Simulation summary

r2SCAN+rVV10 gives a free-standing (1̄11) slab of monoclinic (P21/c) HfO₂ with 6 cation layers (bare, doped with 1 N for O and 1 F for O per 44 Å² cell, dopants in the second cation layer) (remark: not checked against measurements) a mean number of cations bound to F of 3, a mean fluorine bond length ⟨d⟩ of 2.180 angstrom, a mean net atomic charge of F from Bader analysis of -0.79 e, a mean number of cations bound to N of 4, a mean nitrogen bond length ⟨d⟩ of 2.130 angstrom and a mean net atomic charge of N from Bader analysis of -1.68 e.